DFT results

compound & case & functional & remark & result \\
\hline
an isolated pair of neutral F and Cu atoms & lowest electronic state found, relative to the separate atoms & scalar-relativistic MP2 & not checked against measurements & interaction energy (0.45 Å apart) 690.0 eV; interaction energy (0.5 Å apart) 492.1 eV; interaction energy (0.6 Å apart) 266.5 eV; interaction energy (0.7 Å apart) 153.7 eV; interaction energy (0.8 Å apart) 91.42 eV; interaction energy (0.9 Å apart) 53.74 eV \\
an isolated pair of neutral V and Pt atoms & lowest electronic state found, relative to the separate atoms & scalar-relativistic LDA & not checked against measurements & interaction energy (0.3 Å apart) 9958.3 eV; interaction energy (0.35 Å apart) 6641.1 eV; interaction energy (0.4 Å apart) 4528.0 eV; interaction energy (0.45 Å apart) 3172.3 eV; interaction energy (0.5 Å apart) 2287.0 eV; interaction energy (0.6 Å apart) 1255.6 eV \\
B–Sb pair (neutral atoms, isolated) & lowest electronic state found, relative to the separate atoms & scalar-relativistic CCSD(T) & not checked against measurements & interaction energy (1.5 Å apart) 2.989 eV; interaction energy (1.6 Å apart) 0.683 eV; interaction energy (1.8 Å apart) -1.463 eV; interaction energy (2 Å apart) -2.066 eV \\
Zr–Re pair (neutral atoms, isolated) & lowest electronic state found, relative to the separate atoms & scalar-relativistic PBE0 & not checked against measurements; lacks spin-orbit coupling, which matters here & interaction energy (1.8 Å apart) -1.300 eV; interaction energy (2 Å apart) -3.327 eV \\
Nb–I pair (neutral atoms, isolated) & lowest electronic state found, relative to the separate atoms & scalar-relativistic r2SCAN & not checked against measurements & interaction energy (2.4 Å apart) -2.968 eV \\
F–Au pair (neutral atoms, isolated) & lowest electronic state found, relative to the separate atoms & scalar-relativistic MP2 & not checked against measurements & interaction energy (0.25 Å apart) 6849.8 eV; interaction energy (0.3 Å apart) 4399.2 eV; interaction energy (0.35 Å apart) 2945.0 eV; interaction energy (0.4 Å apart) 2052.8 eV; interaction energy (0.45 Å apart) 1472.7 eV; interaction energy (0.5 Å apart) 1073.2 eV \\
an isolated pair of neutral Mo and In atoms & lowest electronic state found, relative to the separate atoms & scalar-relativistic r2SCAN & not checked against measurements & interaction energy (2.4 Å apart) -0.380 eV; interaction energy (2.6 Å apart) -0.788 eV \\
V–Kr pair (neutral atoms, isolated) & lowest electronic state found, relative to the separate atoms & scalar-relativistic CCSD(T) & not checked against measurements & interaction energy (1.6 Å apart) 12.42 eV; interaction energy (1.8 Å apart) 5.738 eV; interaction energy (2 Å apart) 2.649 eV; interaction energy (2.2 Å apart) 1.288 eV; interaction energy (2.4 Å apart) 0.708 eV; interaction energy (2.6 Å apart) 0.453 eV \\
P–La pair (neutral atoms, isolated) & lowest electronic state found, relative to the separate atoms & scalar-relativistic LDA & not checked against measurements & interaction energy (0.6 Å apart) 855.7 eV; interaction energy (0.7 Å apart) 511.1 eV; interaction energy (0.8 Å apart) 324.4 eV; interaction energy (0.9 Å apart) 219.4 eV; interaction energy (1 Å apart) 150.3 eV; interaction energy (1.1 Å apart) 101.6 eV \\
He–Y pair (neutral atoms, isolated) & lowest electronic state found, relative to the separate atoms & scalar-relativistic r2SCAN & not checked against measurements & interaction energy (0.3 Å apart) 705.7 eV; interaction energy (0.35 Å apart) 510.6 eV; interaction energy (0.4 Å apart) 377.1 eV; interaction energy (0.45 Å apart) 281.3 eV; interaction energy (0.5 Å apart) 211.8 eV; interaction energy (0.6 Å apart) 124.5 eV \\
an isolated pair of neutral O and Xe atoms & lowest electronic state found, relative to the separate atoms & scalar-relativistic PBE0 & not checked against measurements & interaction energy (0.5 Å apart) 864.2 eV; interaction energy (0.6 Å apart) 493.7 eV; interaction energy (0.7 Å apart) 301.1 eV; interaction energy (0.8 Å apart) 190.0 eV; interaction energy (0.9 Å apart) 119.0 eV; interaction energy (1 Å apart) 72.57 eV \\
Cl–Tc pair (neutral atoms, isolated) & lowest electronic state found, relative to the separate atoms & scalar-relativistic Hartree-Fock & not checked against measurements & interaction energy (0.25 Å apart) 7912.2 eV; interaction energy (0.3 Å apart) 5224.6 eV; interaction energy (0.35 Å apart) 3646.4 eV; interaction energy (0.4 Å apart) 2553.2 eV; interaction energy (0.45 Å apart) 1820.4 eV; interaction energy (0.5 Å apart) 1337.9 eV \\
Ti–Zn pair (neutral atoms, isolated) & lowest electronic state found, relative to the separate atoms & scalar-relativistic LDA & not checked against measurements & interaction energy (1.8 Å apart) 2.175 eV; interaction energy (2 Å apart) 0.323 eV; interaction energy (2.2 Å apart) -0.510 eV; interaction energy (2.4 Å apart) -0.822 eV \\
Mg–Ta pair (neutral atoms, isolated) & lowest electronic state found, relative to the separate atoms & scalar-relativistic MP2 & not checked against measurements; lacks spin-orbit coupling, which matters here; less sure, as one determinant describes the pair poorly & interaction energy (2.2 Å apart) 1.347 eV \\
an isolated pair of neutral Al and Se atoms & lowest electronic state found, relative to the separate atoms & scalar-relativistic r2SCAN & not checked against measurements & interaction energy (2 Å apart) -3.729 eV \\
an isolated pair of neutral Se and Kr atoms & lowest electronic state found, relative to the separate atoms & scalar-relativistic CCSD(T) & not checked against measurements & interaction energy (2 Å apart) 3.005 eV; interaction energy (2.2 Å apart) 1.666 eV; interaction energy (2.4 Å apart) 1.199 eV; interaction energy (2.6 Å apart) 0.832 eV; interaction energy (2.8 Å apart) 0.418 eV; interaction energy (3 Å apart) 0.198 eV \\